Simulation summary

Q: What does r2SCAN+rVV10 on r2SCAN geometries give for cleavage fracture on a (0001) plane decorated with Co_Ru substitutional defects in Ru in P63/mmc (7.9 Co per nm² or 1 per 2 primitive cells of the plane, neutral cell, cut between atomic planes 2.13 Å apart) (remark: not checked against measurements)?
A: The change in the work of rigid separation from the pure host value, per cobalt atom is -0.45 eV, the critical stress σ_c for rigid cleavage, estimated at the r²SCAN peak-stress opening is 38.5 GPa and the relative change in maximum cleavage stress with respect to the pristine crystal, estimated at the separation where the r²SCAN traction peaks is -8.3 %.